Computed values

fergusonite lanthanum niobate (C2/c), point defect Se(Nb), 1/4 substitution; r2SCAN+rVV10; substitutional energy: 8.8 eV
Al6Ge5 (R-3c, rhombohedral), Cl substituting for Al, 1-in-24 replacement; rev-vdW-DF2 (remark: doubtful: it includes the strain energy of another functional's geometry); substitutional energy: 0.0 eV
GaZn3Nb2 (R-3m), point defect Hf(Nb), 1/8 substitution; PBEsol; substitutional energy: -0.2 eV
In2Pt3 (P63/mmc), point defect Hf(In) (site 2 of 3), 1/16 substitution; r2SCAN; substitutional energy: -1.1 eV
La3Ru (Pnma), Au substituting for Ru, 1 in 8; PET-OMat-S (machine-learned potential); substitutional energy: -0.9 eV
HfIr2Zn (Fm-3m), Al substituting for Zn, 1 in 8; PBEsol (remark: doubtful); substitutional energy: -0.9 eV
WSi (P4/nmm), point defect Bi(Si), 1/16 substitution; vdW-DF-C09 (remark: doubtful: it includes the strain energy of another functional's geometry); substitutional energy: 4.3 eV
wurtzite-stannite copper cadmium germanium sulfide, point defect Bi(Cd), 1/4 substitution; r2SCAN; substitutional energy: 2.3 eV
ScGeSb3Te7 (P3m1), point defect Bi(Te) (site 6 of 7), 1/28 substitution; r2SCAN (remark: doubtful: it includes the strain energy of another functional's geometry); substitutional energy: 1.1 eV
Zr5BSn3 (P63/mcm), point defect In(Sn), 1/12 substitution; r2SCAN+SOC (remark: doubtful: it includes the strain energy of another functional's geometry); substitutional energy: 0.7 eV
La4CaSe5 (I4/m), point defect Cl(Se) (next to 1 Ca and 5 La), 1/15 substitution; PET-MAD-S 1.6 (machine-learned potential); substitutional energy: 1.0 eV
HgAg2SiSe3Te (Cm), point defect Sb(Se) (site 2 of 2), 1/12 substitution; r2SCAN; substitutional energy: 1.3 eV
K5HBr4 (I4/mmm, tetragonal), Rb substituting for K (next to 6 Br), 1-in-15 replacement; HSE06 (remark: doubtful: it includes the strain energy of another functional's geometry); substitutional energy: 0.1 eV
Cd5ZnS6 (Pm), In substituting for Cd (site 1 of 5), 1 in 20; SevenNet-0 (machine-learned potential); substitutional energy: -0.2 eV
α-quartz germanium dioxide, point defect Fe(Ge), 1/9 substitution; vdW-DF-cx (remark: doubtful: it includes the strain energy of another functional's geometry); substitutional energy: 2.4 eV
Mn7YO12 (Im-3), point defect Pb(Mn) (4-fold site), 1/14 substitution; PBEsol (remark: not the ground state); substitutional energy: 1.9 eV
Co3MoTi4 (P4/mmm), point defect Sc(Ti) (next to 4 Co, 4 Mo and 6 Ti), 1/16 substitution; HSE06; substitutional energy: 0.7 eV
Nb4Pt5Sn5 (P1), Zn substituting for Pt (7-fold site), 1 in 10; LDA (remark: doubtful: it includes the strain energy of another functional's geometry); substitutional energy: 3.1 eV
beta-cobalt aluminide, point defect In(Al), 1/16 substitution; r2SCAN+SOC; substitutional energy: 2.3 eV
LaSrAs2O8 (I-4), point defect Sn(As) (site 1 of 2), 1/4 substitution; PBEsol; substitutional energy: 2.3 eV
Pt11Al5 (P2/m), Pd substituting for Pt (site 1 of 7), 1 in 22; PBEsol; substitutional energy: 0.1 eV
AgSbS (Pnma), point defect O(S), 1/8 substitution; r2SCAN; substitutional energy: -0.4 eV
cadmium silicon phosphide chalcopyrite, point defect Cr(Cd), 1/10 substitution; PBEsol; substitutional energy: 1.0 eV
Mg2TiO4 (magnesium orthotitanate) (P4122), point defect Bi(Ti), 1/4 substitution; AM05 (remark: doubtful: it includes the strain energy of another functional's geometry); substitutional energy: 7.7 eV